Simulation summary

At the r2SCAN+rVV10 level, a free-standing (-111) film of 6 cation layers cut from monoclinic (P21/c) Hf0.5Zr0.5O2 (Hf and Zr in alternate planes, bare, doped with 1 La for Hf and 1 F for O per 44 Å² cell, dopants in the outermost cation layer) (remark: not checked against measurements) shows an avg. effective CN of La of 5.9, a ⟨d_bond⟩ of La of 2.391 Å, an average net Bader charge per La atom of 2.17 e, a mean cation-only coordination number of F of 2, a ⟨d_bond⟩ of F of 2.180 Å and an average net Bader charge per F atom of -0.78 e.
At the r2SCAN+rVV10 level, a freestanding (101)-oriented tetragonal ZrO₂ (P42/nmc) thin film with a thickness of 6 cation layers (indexed on a 3.6 × 3.6 × 5.2 Å cell, with 2 H2O taken up on each face, doped with 1 La for Zr and 1 interstitial H per 45 Å² cell, dopants in the middle layers) (remark: not checked against measurements) shows an avg. effective CN of La of 7.7, a ⟨d_bond⟩ of La of 2.445 Å, an average net Bader charge per La atom of 2.16 e, a shortest lanthanum–hydrogen distance of 3.09 Å and a change in bond vectors far from the dopant atoms (mean) of 0.06 Å.